Simulation summary

| compound | case | functional | remark | thermochemical onset at 0 K [eV] |
|---|---|---|---|---|
| gas-phase dissociative electron attachment e⁻ + tBuNHNH2 → NHtBu + NH2⁻ | parent molecule: tert-butylhydrazine | ωB97M-V//ωB97X-D3(BJ) | not checked against measurements | 2.07 |
| gas-phase ion-pair formation e⁻ + Zr(OtBu)4 → Zr(OtBu)3⁺ + OtBu⁻ + e⁻ | - | PBE0-D3(BJ)//ωB97X-D3(BJ) | not checked against measurements | 8.72 |
| gas-phase dissociative ionization e⁻ + Ru(allyl)2 → Ru(allyl)⁺ + allyl + 2 e⁻ | - | B2GP-PLYP-D3(BJ)//ωB97X-D3(BJ) | not checked against measurements; a ground state's spin is unsure | 9.97 |
| gas-phase dissociative ionization e⁻ + GaMeCl → GaCl⁺ + CH3 + 2 e⁻ | - | PBE0-D3(BJ)//ωB97X-D3(BJ) | not checked against measurements | 10.71 |
| gas-phase ion-pair formation e⁻ + GeH2(thf) → GeH2⁻ + THF⁺ + e⁻ | thf: tetrahydrofuran | CCSD(T)//ωB97X-D3(BJ) | not checked against measurements | 9.12 |
| gas-phase electron-impact dissociative ionization CHF$_{2}$Br + e⁻ → Br⁺ + CHF$_{2}$ + 2e⁻ | - | PBE0-D3(BJ)//ωB97X-D3(BJ) | - | 14.66 |
| gas-phase dissociative electron attachment e⁻ + GaMe2 → GaMe + CH3⁻ | - | r2SCAN-D4//ωB97X-D3(BJ) | not checked against measurements | 1.55 |
| Mo(CO)(NO)⁻ + CO channel of dissociative attachment to Mo(CO)2(NO) in the gas phase | - | CCSD(T)//ωB97X-D3(BJ) | not checked against measurements; some of this molecule's thresholds have a large triples correction; spin-contaminated | 0.06 |
| V(SiH$_{3}$)Cl$_{2}$⁺ (rearranged) + Cl + 2e⁻ channel in the electron ionization of gas-phase V(SiH$_{3}$)Cl$_{3}$ | - | r2SCAN-D4//ωB97X-D3(BJ) | not checked against measurements | 11.26 |
| gas-phase electron-impact dissociative ionization NH$_{2}$Cl + e⁻ → Cl⁺ + NH$_{2}$ + 2e⁻ | - | PBE0-D3(BJ)//ωB97X-D3(BJ) | not checked against measurements | 15.54 |
| the gas-phase dissociative ionization e⁻ + n-C5H12 → nPr⁺ (rearranged) + C2H5 + 2 e⁻ | parent molecule: pentane | CCSD(T)//ωB97X-D3(BJ) | - | 11.01 |
| gas-phase dissociative ionization e⁻ + Si(OMe)3(StBu) → Si(OMe)2(StBu)⁺ + OCH3 + 2 e⁻ | - | r2SCAN-D4//ωB97X-D3(BJ) | not checked against measurements | 10.65 |
| the gas-phase dissociative electron attachment e⁻ + GeCl4 → GeCl3 + Cl⁻ | - | B2GP-PLYP-D3(BJ)//ωB97X-D3(BJ) | not checked against measurements | 0.25 |
| gas-phase dissociative attachment (e + SbH$_{2}$(NCO) → NCO⁻ + SbH$_{2}$) | - | PBE0-D3(BJ)//ωB97X-D3(BJ) | not checked against measurements | -0.26 |
| ionizing collision of an electron with a free NI molecule yielding N + I⁺ + 2e | - | CCSD(T)//ωB97X-D3(BJ) | not checked against measurements | 11.79 |
| gas-phase dissociative ionization e⁻ + SiCpCl2 → SiCl2 + Cp⁺ + 2 e⁻ | - | CCSD(T)//ωB97X-D3(BJ) | not checked against measurements | 9.69 |
| gas-phase electron-impact dissociative ionization HOI + e⁻ → I⁺ + OH + 2e⁻ | - | B2GP-PLYP-D3(BJ)//ωB97X-D3(BJ) | not checked against measurements | 12.18 |
| the gas-phase dissociative ionization e⁻ + CaMe → Ca + CH3⁺ + 2 e⁻ | - | CCSD(T)//ωB97X-D3(BJ) | not checked against measurements | 11.20 |
| electron-impact fragmentation of Fe(CO)$_{3}$(OH$_{2}$) gas into the anion Fe(CO)$_{3}$⁻ and the cation H$_{2}$O⁺ | - | B2GP-PLYP-D3(BJ)//ωB97X-D3(BJ) | not checked against measurements; spin-contaminated; a ground state's spin is unsure | 11.30 |
| gas-phase ion-pair formation e⁻ + Rh(thd)(CO) → Rh(CO)⁺ + thd⁻ + e⁻ | thd: 2,2,6,6-tetramethyl-3,5-heptanedionato | r2SCAN-D4//ωB97X-D3(BJ) | not checked against measurements | 8.92 |
| gas-phase ion-pair formation e⁻ + Li(dmae) → Li⁺ + dmae⁻ + e⁻ | dmae: 2-dimethylaminoethoxo | B2GP-PLYP-D3(BJ)//ωB97X-D3(BJ) | not checked against measurements | 7.97 |
| gas-phase ion-pair formation e⁻ + MoCpMe2 → MoMe2⁺ + Cp⁻ + e⁻ | - | ωB97M-V//ωB97X-D3(BJ) | not checked against measurements; a ground state's spin is unsure | 8.86 |
| F-loss channel forming Co(NH$_{2}$)⁻ in DEA to gaseous CoF(NH$_{2}$) | - | PBE0-D3(BJ)//ωB97X-D3(BJ) | not checked against measurements | 4.42 |
| the gas-phase dissociative ionization e⁻ + TiHF2 → TiHF + F⁺ + 2 e⁻ | - | ωB97M-V//ωB97X-D3(BJ) | not checked against measurements | 23.76 |
| electron-impact ion-pair formation from gas-phase RuCl(CO) giving Ru(CO)⁺ and Cl⁻ | - | r2SCAN-D4//ωB97X-D3(BJ) | not checked against measurements; a ground state's spin is unsure | 7.84 |
| gas-phase dissociative ionization e⁻ + SiMe3(NH2) → SiMe2(NH2)⁺ + CH3 + 2 e⁻ | - | PBE0-D3(BJ)//ωB97X-D3(BJ) | not checked against measurements | 9.47 |
| gas-phase dissociative ionization e⁻ + SiCpCl → SiCp + Cl⁺ + 2 e⁻ | - | ωB97M-V//ωB97X-D3(BJ) | not checked against measurements | 17.60 |
| gas-phase ion-pair formation e⁻ + HfBr(NMe2)2 → Hf(NMe2)2⁺ + Br⁻ + e⁻ | - | r2SCAN-D4//ωB97X-D3(BJ) | not checked against measurements | 7.07 |
| the gas-phase dissociative electron attachment e⁻ + GaMe3(C2H4) → GaMe2(C2H4)⁻ + CH3 | - | B2GP-PLYP-D3(BJ)//ωB97X-D3(BJ) | not checked against measurements | 1.69 |
| the gas-phase ion-pair formation e⁻ + MoO(NMe2) → Mo(NMe2)⁺ + O⁻ + e⁻ | - | CCSD(T)//ωB97X-D3(BJ) | not checked against measurements; some of this molecule's thresholds have a large triples correction | 11.50 |
| the gas-phase dissociative ionization e⁻ + PtMe(cod) → PtMe + cod⁺ + 2 e⁻ | cod: 1,5-cyclooctadiene | ωB97M-V//ωB97X-D3(BJ) | not checked against measurements | 10.57 |
| gas-phase dissociative electron attachment e⁻ + InH2(hmds) → InH2 + hmds⁻ | hmds: bis(trimethylsilyl)amido | ωB97M-V//ωB97X-D3(BJ) | not checked against measurements | 0.92 |